Crystal  Symmetry  Method  Calculated energy gap [eV]
Pd₂PtSe₆  C2/m, no. 12  HSE06  0.14
CsPbAsO₄  P2₁/m, no. 11  r²SCAN  3.98
Cu₂BeGeS₄  I4̄2m, no. 121  HSE06  1.53
Tl₂BaPaF₈  I4̄m2, no. 119  HSE06  2.83
Ba₃Sn₂S₇  P2₁/c, no. 14  r2SCAN+rVV10  2.67
RbNiRu₂O₈  C2/m, no. 12  r2SCAN+U  0.00
Sr₃Cu₂TaO₉  P3̄m1, no. 164  HSE06  0.00
Gd₂SiBr₂  P3̄m1, no. 164  HSE06  0.35
Sc₂HfCo₃  P4/mmm, no. 123  r²SCAN  0.00
RbCoNbS₃  P2₁/m, no. 11  r²SCAN  0.00
Sc₆Ga₅Al  Immm, no. 71  r²SCAN  0.00
La₂PdPt₃Zn₄  P4̄m2, no. 115  r²SCAN  0.00
GeTa3(PO4)6  R3  HSE06  0.72
AcRh(AsO₄)₂  C2/m, no. 12  r²SCAN  1.77
SrAgScSe₃  P2₁/m, no. 11  r²SCAN  0.91
LaMnInSe₃  Cmcm, no. 63  HSE06  2.02
CdC6O4Cl2·3H2O  C2/c  HSE06  2.11
Cs₂MnTe₃  Cmcm, no. 63  HSE06  0.00
Au₂Zn₂Ga  Pmmn, no. 59  r²SCAN  0.00
HfCoPtIn  F4̄3m, no. 216  r²SCAN  0.00
MgFeAlO₄  Imma, no. 74  HSE06  4.22
C₃₄H₂₈O₁₆  P1̄, no. 2  HSE06  1.63
Hf2ZrNiPd3As4  Pm  HSE06  0.00
CuMnTaO₆  P4₂nm, no. 102  r2SCAN+U  0.69
Cs₂KPBr₆  P2₁/c, no. 14  r2SCAN+rVV10  2.80
LaAg₃Cl₆  R3̄, no. 148  HSE06  4.54
RhIrAsO₆  P3̄1c, no. 163  r²SCAN  0.00
AcNi₂Ir₃  P6/mmm, no. 191  HSE06  0.00
Sc₂Hf₄C₃S₃  C2/c, no. 15  HSE06  0.00
BaFe₂I₈  C2/m, no. 12  HSE06  2.15
V3TeI4Cl3  Cm  HSE06  1.25
Cd₂FeNpO₆  P1̄, no. 2  r2SCAN+U  0.75